Computed values

Within DFT (r2SCAN), La$_2$Nd$_2$O$_5$ (space group C2/m, no. 12) is found to have a crystal density of 6.60 g cm⁻³, an E$_{compound}$ − E$_{competing}$ phases of 148 meV per atom and a density of states at the Fermi energy of 0.29 per eV per atom.
Within DFT (r2SCAN), BeAu$_2$SiSe$_4$ (space group I-4, no. 82) is found to have a magnetic moment of 0.00 μ_B/atom.
Within DFT (r2SCAN), Y$_3$AlPo$_6$(110) surface (space group Cmc2$_1$, no. 36) is found to have an IP of 5.09 eV.
Within DFT (r2SCAN), KTi₂SbO₆ (space group #25) is found to have a cell volume per atom of 13.2 Å^3/atom.